Calculated properties

formula; case; method; remark; result
amorphous SiO2 with 4.1 OH/nm²; "reaction O-H* + HfCl4 → O-HfCl3* + HCl at a full inhibitor layer of benzoic acid (bound by PhCOOH + OH* → C7H5O2* + H2O; 3.4 per nm²), at a gas pressure of 10 Pa, in a 1.45 nm² simulation cell"; transition-state theory on HSE06-D3(BJ)//r2SCAN+rVV10; "not checked against measurements; one patch of a glass that a learned potential made; the slab has a lower form; with estimated vibrations"; "log10 of the net rate per site in s⁻¹, ignoring competing reactions (150 °C) -13.3; log10 of the net rate per site in s⁻¹, ignoring competing reactions (250 °C) -10.9; log10 of the net rate per site in s⁻¹, ignoring competing reactions (350 °C) -9.3"
amorphous HfO2 with 6.7 OH per nm²; "reaction O-[C6H11]* + MoO2Cl2 → O-MoOCl2(O[C6H11])* at a full inhibitor layer of 3-hexyne (bound by hexyne + H* → C6H11*; 2.5 per nm²), less one molecule per cell,, 1.19 nm² cell, gas at 10 Pa"; transition-state theory on optB88-vdW//r2SCAN+rVV10; "not checked against measurements; from a constrained structure, not a true saddle; one patch of a glass that a learned potential made; with estimated vibrations"; log10 of the rate constant of the reaction from the adsorbed state in s⁻¹ (400 °C) 0.8
bare (111) face of copper; "reaction AlHMe2 → AlMe2* + H* (AlHMe2 = hydridodimethylaluminium) at a full inhibitor layer of butanethiol (bound by BuSH → C4H9S* + ½ H2; 6.1 per nm²), less one molecule per cell,, supercell area of 1.48 nm²"; r2SCAN+rVV10; not checked against measurements; "transition-state energy (relative to the separated reactants) -1.34 eV; activation barrier (from the adsorbed state) 0.28 eV; reaction energy (from the separated reactants to the adsorbed products) -1.68 eV"
bare W(110); "reaction MoCl5 → MoCl4* + Cl* at a full inhibitor layer of pinacolborane (bound by HBpin → BC6H12O2* + ½ H2; 2.7 per nm²), less one molecule per cell,, 1.48 nm² cell"; r2SCAN+rVV10; "not checked against measurements; other bonds change too"; reaction energy (from the separated reactants to the adsorbed products) -7.69 eV
clean distorted cubic-phase TaN(100); "pentakis(dimethylamido)tantalum adsorbed on a full inhibitor layer of bis(dimethylamino)dimethylsilane (bound by SiMe2(NMe2)2 → SiC4H12N* + C2H6N*; 1.3 per nm²), less one molecule per cell,, supercell area of 1.54 nm²"; r2SCAN+rVV10; "not checked against measurements; its electronic state is in doubt; the ideal slab's distortion is peculiar to this cell"; molecular adsorption energy (negative if bound) -2.19 eV
TiN(111), with a full layer of O in the places of the next N, and H on one O in three; methoxo(methyl)bis(methylcyclopentadienyl)hafnium adsorbed, 1.62 nm² cell, gas at 10 Pa; transition-state theory on rev-vdW-DF2//r2SCAN+rVV10; not checked against measurements; log10 of the equilibrium fractional coverage by the intact molecule, ignoring reactions (250 °C) -6.0
β-Si3N4(0001) (surface groups per nm²: 6.0 Si-H, 6.0 NH); reaction N-H* + Ru(tmm)(CO)3 → N-Ru(CO)3(tmm·H)* (Ru(tmm)(CO)3 = tricarbonyl(trimethylenemethane)ruthenium), at a gas pressure of 10 Pa, in a 1.50 nm² simulation cell; transition-state theory on rev-vdW-DF2//r2SCAN+rVV10; "this method missed its lab check on sticking probabilities; with estimated vibrations"; log10 of the rate constant of the reaction from the adsorbed state in s⁻¹ (250 °C) -16.0
Ru(0001), with a quarter layer of O in hcp hollows (2×2); "reaction O-[C3H9Si]* + Hf(NMe2)4 → O-Hf(NMe2)3* + [C3H9Si]NMe2 (Hf(NMe2)4 = tetrakis(dimethylamido)hafnium) at a full inhibitor layer of (dimethylamino)trimethylsilane (bound by SiMe3(NMe2) → SiC3H9* + C2H6N*; 1.1 per nm²), 1.76 nm² cell"; rev-vdW-DF2//r2SCAN+rVV10; "not checked against measurements; a higher saddle may lie on the way; an unconfirmed saddle"; "transition-state energy (relative to the separated reactants) 0.03 eV; activation barrier (from the adsorbed state) 0.88 eV"
bare (111) face of rhodium; inhibitor layer of butanethiol (bound by BuSH → C4H9S* + ½ H2), supercell area of 0.99 nm²; r2SCAN+rVV10; this method missed its lab check on layers' densities and losses; saturation coverage (until sites run out or further molecules gain over 2.0 eV less than the first) 7.0 molecules per nm²
Si0.5Ge0.5(100) with OH on the Si end and H on the Ge end of each dimer, placed on alternate sides of the row; "MoCl5 adsorbed on a full inhibitor layer of (dimethylamino)trimethylsilane (bound by SiMe3(NMe2) + H* → SiC3H9* + C2H7N; 3.3 per nm²), less one molecule per cell,, at a gas pressure of 10 Pa, in a 1.22 nm² simulation cell"; transition-state theory on HSE06-D3(BJ)//r2SCAN+rVV10; "not checked against measurements; an electron may have moved between the precursor and the surface; its electronic state is in doubt; one random arrangement of the alloy; with estimated vibrations"; log10 of the equilibrium fractional coverage by the intact molecule, ignoring reactions (400 °C) -4.9
amorphous Al2O3 with 7.2 OH/nm²; reaction Si2H6 → SiH2(SiH3)* + H* (with one of the surface's OH pulled off it and onto the Si, so that the unit has no bond to the surface), supercell area of 1.11 nm²; r2SCAN+rVV10; "not checked against measurements; a product has no bond to the surface, and might desorb; one patch of a glass that a learned potential made; the slab has a lower form"; reaction energy (from the separated reactants to the adsorbed products) -0.24 eV
amorphous MoO3 with 4.1 OH per nm² (a model of molybdenum's native oxide), carrying the product of Ru(chd)(CO)3 → Ru(chd)(CO)2* + CO; reaction Ru(chd)(CO)2* + H2 → Ru(chd)(CO)(H2)* + CO, 1.46 nm² cell, gas at 10 Pa; transition-state theory on rev-vdW-DF2//r2SCAN+rVV10; "not checked against measurements; an approximate top, which may be no true saddle; one patch of a glass that a learned potential made; the precursor's own reaction is doubtful; with estimated vibrations"; log10 of the rate constant of the reaction from the adsorbed state in s⁻¹ (250 °C) -3.5
Si(100)-(2×1), with one NH2 and one H on each dimer, and every NH2 on the same side of the row; "reaction Si-H* + Ru(tmm)(CO)3 → Si-Ru(CO)3(tmm·H)* (Ru(tmm)(CO)3 = tricarbonyl(trimethylenemethane)ruthenium) at a full inhibitor layer of butanethiol (bound by BuSH + NH2* → C4H9S* + NH3; 3.4 per nm²), less one molecule per cell,, 1.18 nm² cell, gas at 10 Pa"; transition-state theory on optB88-vdW//r2SCAN+rVV10; "not checked against measurements; its electronic state is in doubt; with estimated vibrations"; "Arrhenius activation energy of the reaction from the adsorbed state (250 °C) 1.62 eV; log10 of the rate constant of the reaction from the adsorbed state in s⁻¹ (250 °C) -3.2; log10 of the reverse rate constant in s⁻¹ (250 °C) 1.9; log10 of the forward rate per site in s⁻¹, ignoring the reverse reaction (250 °C) -9.8"
AlN(0001), with NH2 on three in four of the top Al atoms and NH3 on the rest, carrying the product of N-H* + Ru(dmpd)2 → N-Ru(dmpd)* + Hdmpd; reaction Ru(dmpd)* + H2 → RuH* + Hdmpd, 1.00 nm² cell; HSE06-D3(BJ)//r2SCAN+rVV10; "not checked against measurements; the polar slab has an unscreened field; the precursor's own reaction is doubtful; the reference surface relaxed to a lower form; the saddle may be that of another motion"; "activation barrier (from the adsorbed state) 1.35 eV; transition-state energy (relative to the separated reactants) 1.27 eV"